Computed values

Formula & Space group & System & Theory & Remark & Result \\
\hline
diamond (carbon) & - & arsenic–magnesium complex (As$_\text{C}$–Mg$_\text{C}$), charge state -1 & r2SCAN meta-GGA & such values missed their lab check; one k-point can split like atoms by about 0.3 eV & initial-state contribution to the C 1s XPS binding-energy shift from the pristine crystal, averaged over 3 atoms 2.0 Å from the defect centre -3.68 eV; initial-state contribution to the C 1s XPS binding-energy shift from the pristine crystal, averaged over 3 atoms 2.5 Å from the defect centre -1.49 eV; initial-state contribution to the C 1s XPS binding-energy shift from the pristine crystal, averaged over 2 atoms 2.6 Å from the defect centre -0.99 eV; initial-state contribution to the C 1s XPS binding-energy shift from the pristine crystal, averaged over 3 atoms 2.8 Å from the defect centre -0.38 eV; initial-state contribution to the C 1s XPS binding-energy shift from the pristine crystal, averaged over 2 atoms 2.9 Å from the defect centre -0.71 eV; initial-state contribution to the C 1s XPS binding-energy shift from the pristine crystal, averaged over 3 atoms 3.2 Å from the defect centre -0.20 eV \\
4H-SiC & P63mc & As on Si's site next to F on C's site, 4H polytype, charge +2, on the C site with 4 Si at 1.89 Å and the Si site with 4 C at 1.89 to 1.90 Å & r2SCAN meta-GGA & such values missed their lab check & initial-state contribution to the C 1s XPS binding-energy shift from the pristine crystal, averaged over 2 atoms 3.3 Å from the defect centre 1.12 eV; initial-state contribution to the Si 2p XPS binding-energy shift from the pristine crystal, averaged over 2 atoms 3.5 Å from the defect centre 0.72 eV; initial-state contribution to the C 1s XPS binding-energy shift from the pristine crystal, averaged over 2 atoms 3.6 Å from the defect centre 0.72 eV; C 1s E$_{B}$(defective) − E$_{B}$(pristine) in the initial-state picture for an atom 3.7 Å from the defect centre 1.06 eV; Si 2p E$_{B}$(defective) − E$_{B}$(pristine) in the initial-state picture for an atom 4.1 Å from the defect centre 0.70 eV \\